First-principles data

Crystal  Symmetry  Case  Method  Result  expt.
A7 elemental phosphorus  R-3m, #166  -  r2SCAN+D3(BJ)  lattice parameter a 3.439 Å; cell length c 9.045 Å; crystal density 3.330 g cm⁻³; mean nearest-neighbour distance 2.287 Å; minimum distance from P to its nearest neighbors 2.287 Å; longest P bond length in the first coordination shell 2.287 Å  P (cubic P4, I-43m): density 1820 kg/m³ (298 K)
Zr7Rh6  R-3m  -  r2SCAN  formation energy -0.73 eV/atom  -
Pd₅In  C2/m, #12  -  PET-OMat-S (machine-learned potential)  atomic volume 16.0 Å³ per atom  -
EuAu  Cmcm, #63  ε_biax = +1.6% in the (001) plane, all other strains zero  PBEsol  computed band gap 0.00 eV  -
SrCu₂BiF₈  P-1, #2  -  PBEsol  magnetic moment per atom 0.08 μB/atom  -
Ga₂BN₃  Imm2, #44  -  GW (G0W0@HSE06)  computed band gap 4.53 eV  -
Sc₃SbTe₂  C2/c, #15  -  PET-OMat-S (machine-learned potential)  bulk elastic modulus 61 GPa  -
LuVPO  Pmma  -  BEEF-vdW  magnetic moment per atom 0.00 μB/atom  -
Cr4Ga  I4/m  -  r2SCAN  elastic stiffness constant C33 411.7 GPa; elastic stiffness constant C44 141.1 GPa; VRH Poisson's ratio 0.272; vL (polycrystal) 7.266 km/s; transverse elastic wave velocity in the polycrystal 4.068 km/s; Debye temperature from elastic constants 592.2 K  -
Cd3Zn2Se4Te  R3m  -  optB88-vdW  computed band gap 0.00 eV  -
Ba₄TiRu₃O₁₂  R-3m, #166  -  r2SCAN  atomic volume 13.5 Å³ per atom  -
Ti₂Se₃Te  P-6m2, #187  -  r2SCAN+D3(BJ)  lattice parameter a 3.541 Å; cell length c 25.77 Å; crystal density 5.462 g cm⁻³; mean nearest-neighbour distance 2.623 Å; minimum distance from Te to its nearest neighbors 2.742 Å; longest Te bond length in the first coordination shell 2.742 Å  -